HSE06 run on alpha-CaF2, Nb_Ca finished: distance from the Nb atom to its nearest neighbour, F (charge +3) = 1.96 Å, displacement of the Nb atom from the lattice site (charge +3) = 0.01 Å, distance from the Nb atom to its nearest neighbour, F (charge +2) = 2.06 Å, displacement of the Nb atom from the lattice site (charge +2) = 0.02 Å, distance from the Nb atom to its nearest neighbour, F (charge +1) = 2.20 Å, displacement of the Nb atom from the lattice site (charge +1) = 0.00 Å